tetragonal Cs2Cd2PSb (space group P4mm, No. 99) | OFR2 (remark: doubtful: it includes the strain energy of another functional's geometry) | ΔHf -0.4 eV/atom
A15 Cr3Pt | optB86b-vdW (remark: doubtful: it includes the strain energy of another functional's geometry) | ΔHf 0.0 eV/atom
scheelite-type calcium selenate | LDA (remark: doubtful: it includes the strain energy of another functional's geometry) | ΔHf -1.9 eV/atom [observed: CaSeO4 (phase not stated): formation enthalpy = -1120 kJ/mol, or -1.935 eV/atom]
rhombohedral TaNb (space group R-3m, No. 166) | r²SCAN+SOC (remark: doubtful: it includes the strain energy of another functional's geometry) | ΔHf 0.1 eV/atom
zircon-type lutetium orthovanadate | PBEsol | ΔHf -3.1 eV/atom
Ta4InGa (space group C2/m) | r2SCAN | ΔHf 0.0 eV/atom
tetragonal TlAgSe (space group P4/nmm, No. 129) | MS2 | ΔHf -0.2 eV/atom [observed: TlAgSe (phase not stated): formation enthalpy = -75.8 kJ/mol (298 K, EMF)]
orthorhombic HfNbSi (space group Ima2, No. 46) | HSE06 (remark: doubtful: it includes the strain energy of another functional's geometry) | ΔHf -0.8 eV/atom
orthorhombic Sr2Pd2Ga (space group Fdd2, No. 43) | PBEsol | ΔHf -0.7 eV/atom
rhombohedral Sc2NAs (space group R-3m, No. 166) | r2SCAN | ΔHf -1.7 eV/atom
monoclinic CsRbH2Te2 (space group P2_1/m, No. 11), superlattice with a 2 + 2 repeat | r2SCAN | ΔHf -0.7 eV/atom
Cu2Al (space group Pnma) | r2SCAN (remark: doubtful: it includes the strain energy of another functional's geometry) | ΔHf -0.2 eV/atom [observed: Cu2Al (phase not stated): formation enthalpy = -16.5 kcal/mol, or -0.239 eV/atom (298 K)]
orthorhombic Zr3SiB (space group Cmcm, No. 63) | r2SCAN | ΔHf -0.7 eV/atom
tetragonal Pd4AgAuSn2 (space group P4/mmm, No. 123), superlattice with a 1 + 1 repeat | LDA (remark: doubtful: it includes the strain energy of another functional's geometry) | ΔHf -0.4 eV/atom
tetragonal Sc3Ru2Fe (space group P4/mmm, No. 123) | PBEsol | ΔHf -0.4 eV/atom
orthorhombic MoRuSi (space group Pnma, No. 62) | SOGGA (remark: doubtful: it includes the strain energy of another functional's geometry) | ΔHf -0.5 eV/atom
trigonal ZnCd5SeSTe4 (space group P3m1, No. 156), superlattice with a 2 + 2 repeat | PET-OMat-S+D3(BJ) (machine-learned potential) | ΔHf -0.4 eV/atom
FePtCo2Mn4Pd4 (space group P1), 2 + 2 superlattice | HSE06 (remark: not the ground state; doubtful: it includes the strain energy of another functional's geometry) | ΔHf -0.3 eV/atom
orthorhombic Ta2Nb2Mn3Fe (space group Pmm2, No. 25), superlattice with a 2 + 2 repeat | r2SCAN (remark: doubtful: it includes the strain energy of another functional's geometry) | ΔHf 0.0 eV/atom
tetragonal BaAu3Ga (space group I4mm, No. 107) | OFR2 (remark: doubtful: it includes the strain energy of another functional's geometry) | ΔHf -0.6 eV/atom
HfVNi2Ge2 (space group Pmm2), 1 + 1 superlattice | PET-OMat-S (machine-learned potential) | ΔHf -0.4 eV/atom
tetragonal Nb2SnSiAs2 (space group P-4m2, No. 115), superlattice with a 1 + 1 repeat | PBEsol | ΔHf -0.4 eV/atom
SrCuAlN (space group P4/nmm) | PBEsol | ΔHf -0.5 eV/atom
Co5Pd (space group P-6m2) | PBEsol | ΔHf 0.1 eV/atom